| crystal | system | method | remark | avg. effective CN of Lu | average nearest-neighbor bond length of Lu [Å] | mean QTAIM charge of Lu [e] | mean change in the vectors of bonds distant from the dopant sites [Å] |
|---|---|---|---|---|---|---|---|
| wurtzite AlN (101̄0) slab model (space group P63mc, 6 cation layers, no substrate) | bare 3×2 supercell of 92 Å² with 1 Lu substituting for Al, dopants at mid-film | r²SCAN+rVV10 | not checked against measurements | 4.0 | 2.118 | 1.84 | 0.01 |